Crystal & Space group & Theory & Result \\
\hline
Ta15NbW16O87Te & R3m & HSE06 hybrid DFT & calculated band gap with SOC 2.00 eV \\
Pb18Ti5WO36 & Cm & HSE06 hybrid DFT & calculated band gap with SOC 1.06 eV \\
AuIn7Ga8Al16O48 & P2 & HSE06 hybrid DFT & calculated band gap with SOC 2.45 eV; density ρ 4.93 g/cm^3; energy relative to competing phases 120 meV atom⁻¹ \\
PbMg4Zn14Sn3Te2O32 & C2 & r2SCAN meta-GGA & calculated band gap with SOC 1.73 eV \\
AuIn11Si12Se36 & P1 & HSE06+D3 & calculated band gap with SOC 0.99 eV; density ρ 5.45 g/cm^3; energy relative to competing phases 21 meV atom⁻¹ \\
Cu16Mg8GeSi8Se23S8 & Cm & r2SCANh & calculated band gap with SOC 1.14 eV; density ρ 4.39 g/cm^3; energy relative to competing phases 42 meV atom⁻¹ \\
Zn15PdTe15 & Pmm2 & HSE06 hybrid DFT & calculated band gap with SOC 1.27 eV \\
ZnGa14GeN16 & P-4m2 & r2SCANh & calculated band gap with SOC 2.61 eV; density ρ 6.14 g/cm^3; energy relative to competing phases 26 meV atom⁻¹ \\
Ti16Ge8O47Se & P1 & HSEsol & calculated band gap with SOC 3.87 eV; density ρ 2.62 g/cm^3; energy relative to competing phases 132 meV atom⁻¹ \\
TlIn4Al6IrO18 & P-31m & r2SCANh & calculated band gap with SOC 1.52 eV; density ρ 6.73 g/cm^3; energy relative to competing phases 68 meV atom⁻¹ \\
Lu16NiTi15O56 & R-3m & HSE06 hybrid DFT & calculated band gap with SOC 3.04 eV \\
MgCd2ZnGe4N8 & Pc & HSE06+D3 & calculated band gap with SOC 3.09 eV; density ρ 6.21 g/cm^3; energy relative to competing phases 26 meV atom⁻¹ \\
CuIn8Al7O24 & P-6m2 & r2SCANh & calculated band gap with SOC 1.42 eV; density ρ 5.96 g/cm^3; energy relative to competing phases 50 meV atom⁻¹ \\
Ag6Ge2SiS9 & Cc & HSE06 hybrid DFT & calculated band gap with SOC 2.19 eV \\
Li12Mg3Hf2Zr7N18 & Cm & HSE06 hybrid DFT & calculated band gap with SOC 2.86 eV \\
La5Y5Th5H4O20F6 & Cm & HSE06 hybrid DFT & calculated band gap with SOC 5.57 eV; density ρ 7.01 g/cm^3; energy relative to competing phases 36 meV atom⁻¹ \\
AgAl27Sn14Te14 & P1 & HSEsol & calculated band gap with SOC 0.72 eV; density ρ 4.35 g/cm^3; energy relative to competing phases 103 meV atom⁻¹ \\
V16Mo16O87Te & Cm & HSE06 hybrid DFT & calculated band gap with SOC 1.28 eV \\
Ca15Sn16RuO48 & R3 & B3LYP & calculated band gap with SOC 2.52 eV; density ρ 5.15 g/cm^3; energy relative to competing phases 17 meV atom⁻¹ \\
Cd7InP16 & P1 & r2SCANh & calculated band gap with SOC 0.50 eV; energy relative to competing phases 47 meV atom⁻¹ \\
CuMg22InMo8N32 & Cm & r2SCANh & calculated band gap with SOC 2.22 eV; density ρ 3.92 g/cm^3; energy relative to competing phases 32 meV atom⁻¹ \\
Ti7Si16TeO48 & P2 & r2SCANh & calculated band gap with SOC 3.30 eV; density ρ 3.30 g/cm^3; energy relative to competing phases 46 meV atom⁻¹ \\
Ag8PbMg16CdGa6S32 & P1 & r2SCANh & calculated band gap with SOC 2.61 eV; density ρ 3.44 g/cm^3; energy relative to competing phases 54 meV atom⁻¹ \\
Ti8Sn15TeO48 & Cmm2 & HSE06 hybrid DFT & calculated band gap with SOC 2.37 eV; energy relative to competing phases 55 meV atom⁻¹ \\